Computed values

According to rev-vdW-DF2, MoCp2 adsorbed on Si-terminated Mo5Si3(110) has a shortest bond from adsorbate Mo to surface Si of 2.49 Å, a shortest bond from adsorbate Mo to surface Mo of 3.31 Å, a shortest bond from adsorbate C to surface Mo of 2.22 Å, a shortest bond from adsorbate H to surface Mo of 1.93 Å, a longest Mo-C bond length within the adsorbate of 2.46 Å and a longest C-C bond length within the adsorbate of 1.50 Å.
At the rev-vdW-DF2 level, MoF$_5$ adsorbed on Si-precovered Mo(110) with 10.7 Si atoms per nm² (A = 1.12 nm²) (remark: a ligand has nearly left the adsorbed molecule) shows a shortest bond from adsorbate Mo to surface Si of 2.49 Å, a shortest bond from adsorbate F to surface Si of 1.65 Å and a longest Mo-F bond length within the adsorbate of 2.55 Å.